Simulation summary

Formula & System & Method & Remark & C_Q(¹⁷O) [MHz] \\
\hline
amorphous In-Ga mixed oxide with a molar In-to-Ga ratio of 1:1 & O atom (bonded to 1 In and 2 Ga; 3.01 Å from the defect) at an O vacancy (charge 0; the missing O was bonded to 3 Ga; nearest metals Ga at 1.5 Å, Ga at 1.6 Å, Ga at 2.4 Å, In at 3.4 Å and Ga at 3.4 Å) & LAK on r²SCAN geometries & such values missed their lab check; a learned potential made the glass & 5.13 \\